Simulation summary

## Ba3ScRu2O9 (space group P-3m1), neutral Ba interstitial, 30-atom cell
r2SCAN meta-GGA results
mean density of states in a window of roughly ±0.4 eV centred on E$_{F}$: 0.270 states/eV per atom
M$_{tot}$ per cell: 0.000 Bohr magnetons
largest on-site spin moment: 1.392 Bohr magnetons

## Ga7N3As4 (space group R3), neutral Ga vacancy (site 1 of 3), 42-atom cell
DFT (PBEsol) results
remark: doubtful
M$_{tot}$ per cell: 0.317 Bohr magnetons
largest on-site spin moment: 0.059 Bohr magnetons

## Pd$_{4}$La$_{2}$As$_{3}$Te (space group P$\bar{4}$m2)
vdW-DF3-opt1 results
mean density of states in a window of roughly ±0.4 eV centred on E$_{F}$: 0.470 states/eV per atom

## Al$_{2}$Ca$_{3}$O$_{6}$(101) surface (space group I4/mmm), 7.2 Å thick
vdW-DF3-opt1 results
CBM depth below vacuum: 2.5 eV

## MgBeGe$_{2}$N$_{4}$ (space group Ama2)
r2SCAN meta-GGA results
remark: doubtful: two programs disagree under PBEsol
ΔH$_{f}$: -0.7 eV atom⁻¹

## InSr$_{3}$O(11$\bar{2}$0) surface (space group P6$_{3}$/mmc), 10.9 Å thick
r2SCAN meta-GGA results
surface energy γ: 0.8 J m-2

## RuCoSrGe$_{2}$(100) surface (space group I$\bar{4}$m2), 8.2 Å thick
DFT (PBEsol) results
CBM depth below vacuum: 4.0 eV

## Pd$_{2}$La$_{2}$Mg$_{3}$ (space group C2/m)
MACE-MPA-0 (machine-learned potential) results
minimum optical phonon frequency ω$_{min}$ at the Γ point (imaginary modes negative): 65.12 cm^-1

## Zn$_{8}$S$_{6}$TeSe (space group Pm)
SevenNet-0 (machine-learned potential) results
mean atomic volume: 22 A^3/atom

## CoLaAs$_{2}$ (space group I4/mmm), neutral V$_{As}$ (4-fold site), 32-site supercell
r2SCAN meta-GGA results
spin polarisation in the vicinity of the Fermi level: -22.63 %
M$_{tot}$ per cell: 13.87 Bohr magnetons
largest on-site spin moment: 1.909 Bohr magnetons

## Mg$_{3}$BN$_{3}$ (space group P4/mmm), Re$_{Mg}$ (4-fold site), 1 out of 24
SevenNet-l3i5 (machine-learned potential) results
energy of substitution: 2.9 eV

## InCa$_{3}$Na$_{3}$P$_{4}$ (space group P6$_{3}$mc), Al$_{In}$, 1 out of 4
HSE06 hybrid DFT results
calculated widest DOS gap near the Fermi level E$_{F}$: 1.710 eV
calculated gap between the highest occupied and lowest unoccupied levels: 1.710 eV

## Al$_{8}$Fe$_{4}$Lu (space group I4/mmm), neutral V$_{Al}$ (14-fold site), 26-site supercell
HSEsol results
remark: doubtful
M$_{tot}$ per cell: 18.73 Bohr magnetons

## Ga$_{2}$O$_{3}$ (space group R3m)
GW (G0W0 from r²SCAN) results
calculated widest DOS gap near the Fermi level E$_{F}$: 3.757 eV
calculated gap between the highest occupied and lowest unoccupied levels: 3.757 eV
experimental value: Ga2O3 (C2/m): band gap = 4.9 eV (bulk)

## MnVSe3 (space group Pm), neutral Mn vacancy, 30-atom cell
r2SCAN meta-GGA results
remark: doubtful: the cells may be in different spin or electronic states, so their differences needn't come from the stated change
mean density of states in a window of roughly ±0.4 eV centred on E$_{F}$: 0.513 states/eV per atom
spin polarisation in the vicinity of the Fermi level: 6.40 %
M$_{tot}$ per cell: 3.574 Bohr magnetons

## In2AlP3 (space group P21), neutral P vacancy (next to 3 Al and 1 In), 24-atom cell
SCAN0 results
remark: doubtful
M$_{tot}$ per cell: 0.000 Bohr magnetons
largest on-site spin moment: 0.000 Bohr magnetons

## TiHfPb$_{2}$O$_{6}$ (space group Cm), neutral V$_{Pb}$ (site 1 of 2), supercell size: 30 atoms, reference: pure elements
DFT (PBEsol) results
E$_{f}$: 4.5 eV

## Nb$_{3}$Ge (space group Cmcm)
PET-MAD-S 1.6 (machine-learned potential) results
B$_{0}$: 157 GPa

## Co4Cu3NiP4 (space group I-42m)
vdW-DF2 results
calculated band gap: 0.0 eV

## Mn$_{4}$CaGe$_{6}$(100) surface (space group I$\bar{4}$2m), 9.5 Å thick
HSE06 hybrid DFT results
net magnetic moment μ: 1.2 μB per atom

## Hf8FeCoZn2 (space group I4/mmm)
SevenNet-0 (machine-learned potential) results
frequency of the highest optical mode at Γ in the computed cell: 147.2 cm^-1
enthalpy of mixing ΔH$_{mix}$ from the P4/mmm end members Hf$_{4}$FeZn and Hf$_{4}$CoZn: -2.119 meV/atom

## Al$_{3}$Zn$_{2}$ (space group P$\bar{3}$m1)
r2SCAN meta-GGA results
mean density of states in a window of roughly ±0.4 eV centred on E$_{F}$: 0.337 states/eV per atom

## Ga$_{2}$AgLa (space group Cmcm)
PET-OMat-S (machine-learned potential) results
mean atomic volume: 22 A^3/atom

## Sc5Al3N8 (space group P-4)
rMS-RPBEl results
calculated widest DOS gap near the Fermi level E$_{F}$: 2.719 eV
calculated gap between the highest occupied and lowest unoccupied levels: 2.719 eV

## RhSr$_{6}$Sb$_{2}$, (10$\bar{1}$0) thin film, about 8 Å thick, orientation given in the ordered crystal's axes, with barium in place of the outermost strontium
HSE06 hybrid DFT results
calculated band gap: 0.0 eV

## In$_{9}$Mg$_{2}$Sr$_{3}$ (space group C2/m), Ag$_{In}$ (8-fold site), 1 out of 18
r2SCAN meta-GGA results
mean density of states in a window of roughly ±0.4 eV centred on E$_{F}$: 0.324 states/eV per atom

## InPd(100) surface (space group C2/m), 17.7 Å thick
HSE06 hybrid DFT results
workfunction: 4.1 eV

## Zn$_{2}$CdSeTe$_{2}$ (space group C222), neutral V$_{Se}$, supercell size: 24 atoms, reference: pure elements
HSE06 hybrid DFT results
remark: doubtful: it includes the strain energy of another functional's geometry
E$_{f}$: 3.7 eV

## Ge$_{2}$Bi$_{3}$SbSe$_{8}$ (space group Pm)
rev-vdW-DF2 results
ΔH$_{f}$: -0.3 eV atom⁻¹

## In$_{2}$AgAu$_{8}$ (space group Immm), neutral V$_{Au}$ (12-fold site), supercell size: 33 atoms, reference: pure elements
DFT (PBEsol) results
E$_{f}$: 0.5 eV

## ZnKRbGe (space group Amm2), neutral V$_{Ge}$ (site 1 of 2), 32-site supercell
AM05 results
largest on-site spin moment: 0.000 Bohr magnetons

## V$_{2}$WNbS$_{8}$ (space group P3m1)
r²SCAN+D3(BJ) results
mean density of states in a window of roughly ±0.4 eV centred on E$_{F}$: 0.255 states/eV per atom
spin polarisation in the vicinity of the Fermi level: -40.06 %
largest on-site spin moment: 0.976 Bohr magnetons